Simulation summary

- Cs2BaCaZnSe4 in Cm, (010) in-plane biaxial strain of +3%: HSE06 computed Eg 2.50 eV
- PdFeOTe in P4/nmm, at 1.5 GPa: PBEsol computed Eg 0.00 eV
- LiNaMoSe4 in I-4: PBEsol lowest zone-centre optic mode frequency (negative when imaginary) -27.70 cm^-1, average high-frequency dielectric constant 4.933, long-wavelength index of refraction (isotropic average) 2.221
- La3FeSb in P4mm: HSE06 formation energy -0.28 eV/atom
- Ir2CuNiAl4 in C222: HSE06 (remark: without LO-TO splitting) highest optical phonon frequency at Γ 511 cm^-1
- Cu2GaBTe2Se2 in C2: PBEsol+D3(BJ) hole conductivity effective mass (directional harmonic mean) 0.197 m_0, mixing enthalpy with respect to I-4 Cu2GaBSe4 and I-4 Cu2GaBTe4 22.75 meV/atom
- ordered ZnSnP0.5As1.5 in C2: r2SCAN computed Eg 0.53 eV
- InGaMgO4 in Imma: HSE06 (remark: doubtful: it includes the strain energy of another functional's geometry) formation energy -2.09 eV/atom